B6N5As [P-6m2] by rev-vdW-DF2 => mean electron effective mass 0.09 m_e
ordered Al₀.₅Ga₀.₅As₀.₅P₀.₅ [#25], (010) biaxial strain, ε = +1.2% by r2SCAN+rVV10 (remark: doubtful) => mean electron effective mass 0.35 m_e
LiCuIn2Te4 [I-4], +3% biaxial strain in the (001) plane, other dimensions held by DFT (PBEsol) => mean electron effective mass 0.07 m_e
brookite TiO2 [Pbca], +3% uniaxial strain along [010] by GFN1-xTB (tight binding) (remark: doubtful) => mean electron effective mass 2.90 m_e; vs measured: unstrained TiO2 (anatase, I41/amd): electron mass 1 m_e (single crystal)
8H-silicon carbide [#186], -1.5% strain applied along the [0001] axis by DFT (LDA) => mean electron effective mass 0.38 m_e; vs measured: unstrained SiC (phase not stated): electron mass 0.6 m_e (mean value)
gamma-triphosphorus pentanitride [#44], (001) biaxial strain, ε = -1.2% by rSCAN => mean electron effective mass 0.92 m_e
ZrPtS₄ [#10], (100)-plane biaxial strain: -3%, cell clamped out of plane by rev-vdW-DF2 (remark: doubtful) => mean electron effective mass 0.63 m_e
K₂NaAsCl₆ [#225], under 1 GPa by PBE+rVV10L => mean electron effective mass 0.52 m_e
Sb2SeTe2, sheet by DFT (PBE) => mean electron effective mass 0.10 m_e
CaZnO₂ [#8] by BLYP => mean electron effective mass 0.33 m_e
ordered W₀.₅Mo₀.₅O₃ [#129] by MS2 (remark: doubtful: the gap is so narrow that the bands may be inverted) => mean electron effective mass 0.23 m_e
SnSSe [P3m1], +1.6% biaxial strain in the (0001) plane by PBEsol+D3 => mean electron effective mass 0.29 m_e
SiO2 [Ima2], -0.8% biaxial strain in the (001) plane by DFT (PBE) => mean electron effective mass 1.29 m_e; vs measured: SiO2 (amorphous): electron mass 0.5 m_e (film, tunnelling effective mass, thermally grown thin oxide, Fowler-Nordheim tunnelling)
GaAl₅P₅Sb [#8] by DFT (PBE) (remark: doubtful) => mean electron effective mass 0.35 m_e
Y₃In₅N₈ [#35], (001)-plane biaxial strain: +2.4%, cell clamped out of plane by DFT (LDA) => mean electron effective mass 0.16 m_e
lanthanum lutetium oxide (LaLuO₃) [#11] by DFT (PBEsol) => mean electron effective mass 1.35 m_e